DFT results

When RhAl [Pm-3m] (in shear on (110) along [1-11], other stresses relaxed) is calculated with DFT-r2SCAN, the strain energy at 21% shear strain is 128.1 meV atom⁻¹, the strain energy at 24.5% shear strain is 166.5 meV atom⁻¹, the strain energy at 28% shear strain is 207.2 meV atom⁻¹ and the strain energy at 31.5% shear strain is 248.4 meV atom⁻¹.
We ran DFT-r2SCAN on an ordered alloy with Se on 1 of 16 Mo sites in Mo [Im-3m] (neutral Mo15Se cell of symmetry Pm-3m, in tension along [100], other stresses relaxed) and found that its stored elastic energy at 1% elongation is 1.5 meV atom⁻¹, its stored elastic energy at 2.5% elongation is 9.0 meV atom⁻¹, its stored elastic energy at 5% elongation is 34.2 meV atom⁻¹, its stored elastic energy at 7.5% elongation is 72.6 meV atom⁻¹, its stored elastic energy at 10% elongation is 121.1 meV atom⁻¹ and its stored elastic energy at 12.5% elongation is 175.9 meV atom⁻¹.
When Al$_3$Ta [I4/mmm, No. 139] (D022 structure, in shear on (001) along [010], other stresses relaxed) is calculated with DFT-r2SCAN, the strain energy at 1.4% shear strain is 1.1 meV atom⁻¹, the strain energy at 3.5% shear strain is 7.0 meV atom⁻¹, the strain energy at 7% shear strain is 27.4 meV atom⁻¹, the strain energy at 10.5% shear strain is 60.2 meV atom⁻¹, the strain energy at 14% shear strain is 103.5 meV atom⁻¹ and the strain energy at 17.5% shear strain is 154.9 meV atom⁻¹.
When Ti$_2$N [P4$_2$/mnm, No. 136] (anti-rutile-type structure, in tension along [100], other stresses relaxed) is calculated with DFT-r2SCAN, the stored elastic energy at 15% elongation is 142.9 meV atom⁻¹, the stored elastic energy at 17.5% elongation is 188.0 meV atom⁻¹, the stored elastic energy at 20% elongation is 235.6 meV atom⁻¹, the stored elastic energy at 22.5% elongation is 285.2 meV atom⁻¹, the stored elastic energy at 25% elongation is 336.0 meV atom⁻¹ and the stored elastic energy at 27.5% elongation is 387.4 meV atom⁻¹.